DFT results

crystal & system & method & remark & E$_{seg}$ relative to a substitutional site in bulk MoSi$_{2}$ (negative if bound) [eV] \\
\hline
P-for-Si substitution at the (211) twin boundary in C11b MoSi$_{2}$ & substitutional at a Si site 1.2 Å from the GB plane, one solute per 0.85 nm² & DFT-r2SCAN & not checked against measurements & -0.40 \\